gas-phase reaction Cu(allyl) → Cu + allyl
functional: CCSD(T)//PBE0-D3(BJ)
remark: not checked against measurements; the program warned about an electronic state
bond dissociation enthalpy at 298 K: 189.8 kJ/mol

gas-phase reaction Li(OAc) → Li + OAc
functional: CCSD(T)//PBE0-D3(BJ)
remark: not checked against measurements; the program warned about an electronic state
bond dissociation enthalpy at 298 K: 509.8 kJ/mol